Simulation summary

* pristine rhodium (111) substrate, surface Rh atom (bonded to H and 9 Rh; level with the adsorbate-free surface's top heavy atom; one of 2 alike) beside reacted SiHCl3 (split into Cl2Si (on Rh), H (on Rh) and Cl (on Rh)), surface concentration Γ = 1.01 nm⁻²: RPBE ΔSCF on r²SCAN+rVV10 geometries (remark: its lab check passed, but had no case like this; other products may be lower) EB(Rh 3d5/2) (EF = 0, calibrated to one experimental line) 306.73 eV, ΔEB(Rh 3d5/2) relative to the substrate line -0.49 eV